DFT results

DFT (r2SCAN) gives the 193Ir nuclear gamma resonance (NGR) spectrum of La8CoRh2Ir (P2/m, #10) an isomer shift at Ir nuclei with respect to a metallic Ir absorber of 3.66 mm/s.
DFT (r2SCAN) predicts that the 193Ir nuclear gamma resonance (NGR) spectrum of Ti3RuIr2 (P4/mmm, #123) has an isomer shift at Ir nuclei with respect to a metallic Ir absorber of 1.20 mm/s.
DFT (r2SCAN) predicts that the 193Ir nuclear gamma resonance (NGR) spectrum of MgIr4Ga3 (P4/mmm, #123) has an isomer shift at Ir nuclei with respect to a metallic Ir absorber of -1.05 mm/s.
DFT (r2SCAN) gives the 193Ir Mössbauer spectrum of Sc3Mg3IrGe2 (P-62m) an isomer shift at Ir nuclei with respect to a metallic Ir absorber of 1.43 mm/s.
DFT (r2SCAN) gives the 193Ir nuclear gamma resonance (NGR) spectrum of Ca2Ni3IrSn4 (P-4m2, #115) an isomer shift at Ir nuclei with respect to a metallic Ir absorber of -0.24 mm/s.
DFT (r2SCAN) predicts that the 193Ir nuclear gamma resonance (NGR) spectrum of SrIrGaSn (R3m, #160) has an isomer shift at Ir nuclei with respect to a metallic Ir absorber of 0.26 mm/s.
DFT (r2SCAN) predicts that the 193Ir nuclear gamma resonance (NGR) spectrum of Ca2Ni3IrP4 (P-4m2, #115) has an isomer shift at Ir nuclei with respect to a metallic Ir absorber of -0.27 mm/s.
DFT (r2SCAN) predicts that the 193Ir nuclear gamma resonance (NGR) spectrum of Ca2IrZn7 (P-4m2, #115) has an isomer shift at Ir nuclei with respect to a metallic Ir absorber of 0.17 mm/s.
DFT (r2SCAN) predicts that the 193Ir nuclear gamma resonance (NGR) spectrum of CrIrGa2 (Fm-3m, #225) has an isomer shift at Ir nuclei with respect to a metallic Ir absorber of -0.52 mm/s and a ΔE_Q(Ir) of 0.00 mm/s.
DFT (r2SCAN) gives the 193Ir Mössbauer spectrum of Fe2Rh9Ir (P4/mmm) an isomer shift at Ir nuclei with respect to a metallic Ir absorber of 0.73 mm/s.
DFT (r2SCAN) gives the 193Ir nuclear gamma resonance (NGR) spectrum of YTaIr (Imma, #74) an isomer shift at Ir nuclei with respect to a metallic Ir absorber of 1.45 mm/s.
DFT (r2SCAN) predicts that the 193Ir nuclear gamma resonance (NGR) spectrum of TlNi2IrO6 (R3, #146) has an isomer shift at Ir nuclei with respect to a metallic Ir absorber of -0.30 mm/s.